Calculated properties

## hafnium oxysulfide (P213)
r2SCAN results
electronic permittivity: 6.52
lowest optical vibration at Γ: 108 cm⁻¹
highest vibration at Γ, with the longitudinal shift: 635 cm⁻¹
mean frequency of the polar vibrations: 261 cm⁻¹

## vanadium(II) oxide (Pmmn)
HSE06, on the structure from r²SCAN results
electronic permittivity: 5.76

## dimanganese silicate olivine
HSE06, on the structure from r²SCAN+U results
electronic permittivity: 3.25

## Cu2Se3SiTeZn (P1)
r²SCANh results
electronic permittivity: 7.92
lowest optical vibration at Γ: 59 cm⁻¹
highest vibration at Γ, with the longitudinal shift: 407 cm⁻¹

## Cd2SnGeP4 (I-4)
r2SCAN results
electronic permittivity: 10.78
lowest optical vibration at Γ: 62 cm⁻¹
highest vibration at Γ, with the longitudinal shift: 376 cm⁻¹
largest principal static permittivity: 13.41

## O11RaTi5 (P21/c)
r²SCANh results
electronic permittivity: 5.08

## Bi2O2(SO3) (P1)
r²SCANh results
electronic permittivity: 4.83
lowest optical vibration at Γ: 62 cm⁻¹
highest vibration at Γ, with the longitudinal shift: 1092 cm⁻¹

## montroydite (HgO) (Pnma)
r²SCANh results
electronic permittivity: 5.02
lowest optical vibration at Γ: 37 cm⁻¹
highest vibration at Γ, with the longitudinal shift: 694 cm⁻¹

## AlO6Sc3 (R-3)
HSE06 results
electronic permittivity: 3.74
lowest optical vibration at Γ: 177 cm⁻¹
highest vibration at Γ, with the longitudinal shift: 772 cm⁻¹
mean frequency of the polar vibrations: 389 cm⁻¹

## hexagonal dysprosium sesquioxide
PBE0 results
electronic permittivity: 3.95
lowest optical vibration at Γ: 107 cm⁻¹
highest vibration at Γ, with the longitudinal shift: 637 cm⁻¹
measured: Dy2O3 (Ia-3): electronic permittivity 3.42 (optical region, evaporated thin film)

## magnesium scandium sulfide thiospinel
r2SCAN results
electronic permittivity: 5.74
lowest optical vibration at Γ: 97 cm⁻¹
highest vibration at Γ, with the longitudinal shift: 415 cm⁻¹
mean frequency of the polar vibrations: 238 cm⁻¹

## wittichenite-type Cu3S3Sb
r2SCAN results
electronic permittivity: 9.71

## alpha-monocalcium silicate (C2/c)
r2SCAN results
electronic permittivity: 2.73

## CdO5Zr2 (Cmcm)
HSE06 results
electronic permittivity: 3.78
lowest optical vibration at Γ: 74 cm⁻¹
highest vibration at Γ, with the longitudinal shift: 796 cm⁻¹

## AlCuS4Zn2 (I-42m)
r²SCANh results
electronic permittivity: 5.38
lowest optical vibration at Γ: 87 cm⁻¹
highest vibration at Γ, with the longitudinal shift: 475 cm⁻¹

## sodium wolframate (Fd-3m)
r²SCANh results
electronic permittivity: 2.68
lowest optical vibration at Γ: 96 cm⁻¹
highest vibration at Γ, with the longitudinal shift: 959 cm⁻¹